First-principles data

We ran a mean-field microkinetic model on rev-vdW-DF2 (worse than guessing on published processes) on Ru growth on Ru(0001) by thermal ALD with successive exposures to Ru(C6H6)(cyclohexa-1,3-diene), O2 and H2 (doses: 10 Pa for 2 s then 100 Pa for 10 s then 100 Pa for 10 s, with 5 s purges, chd: 1,3-cyclohexadiene) (remark: this model missed its lab check; depends on steps whose barriers are unknown; the model has no sink for the precursor's carbon, so any that stays limits growth; self-limited growth) and found that its net Ru growth per cycle at 200 °C is 14 atoms/nm², its net Ru growth per cycle at 300 °C is 2.1 atoms/nm² and its net Ru growth per cycle at 400 °C is 1.5 atoms/nm².